First-principles data

When Ag₂HgSnTeSe₃ in Cm is calculated with HSE06 with spin-orbit coupling, the HSE06 Rashba fraction of the VBM spin texture is 69 %.